Calculated properties

orthorhombic copper germanide, (0 0 1) slab, 9.0 Å film by DFT (r2SCAN) -> nearest-neighbor distance averaged over all atoms 2.527 Å, slab thickness d between the centres of the outermost atoms 7.306 Å, shortest nearest-neighbor distance 2.522 Å
titania (TiO₂) (Pnma), (0 0 1) slab, 18.1 Å film by DFT (r2SCAN) -> nearest-neighbor distance averaged over all atoms 1.837 Å, slab thickness d between the centres of the outermost atoms 16.86 Å, shortest nearest-neighbor distance 1.777 Å
RhNaRb₂Br₆ (P3̄m1), (112̄0) slab, 11.0 Å film by hybrid DFT (HSE06) -> nearest-neighbor distance averaged over all atoms 2.721 Å, slab thickness d between the centres of the outermost atoms 10.89 Å, shortest nearest-neighbor distance 2.484 Å
RuMnTa₂ (P4/mmm), (1 1 0) slab, 4.3 Å film by DFT-PBEsol -> nearest-neighbor distance averaged over all atoms 2.482 Å, slab thickness d between the centres of the outermost atoms 2.104 Å, shortest nearest-neighbor distance 2.448 Å
LuGdO₃ (Pnma), (0 0 1) slab, 5.6 Å film by DFT-PBEsol -> nearest-neighbor distance averaged over all atoms 2.150 Å, slab thickness d between the centres of the outermost atoms 4.221 Å, shortest nearest-neighbor distance 2.095 Å
florenskyite (FeTiP), (0 0 1) slab, 10.1 Å film by DFT-PBEsol -> nearest-neighbor distance averaged over all atoms 2.320 Å, slab thickness d between the centres of the outermost atoms 8.950 Å, shortest nearest-neighbor distance 2.222 Å
Al₂ZnSc₃ (P4/mmm), (1 1 0) slab, 4.6 Å film by DFT (r2SCAN) -> nearest-neighbor distance averaged over all atoms 2.855 Å, slab thickness d between the centres of the outermost atoms 3.227 Å, shortest nearest-neighbor distance 2.809 Å
Ir₂Y₅, (001)-oriented film, about 7 Å thick, with Ru for the outermost Ir by DFT-PBEsol -> nearest-neighbor distance averaged over all atoms 2.682 Å, z_max − z_min of the atomic positions 5.775 Å, nearest-neighbour distance from a substitution site to the rest of the slab 2.570 Å